Simulation summary

| compound | space group | functional | remark | excess enthalpy over a mechanical mixture of Pmm2 Pb5Sn3S8 and Pmm2 Cd5Sn3S8 [meV/atom] |
|---|---|---|---|---|
| Sn3Pb2Cd3S8 | Pmm2 | SCAN+rVV10 | doubtful: it includes the strain energy of another functional's geometry | 31.48 |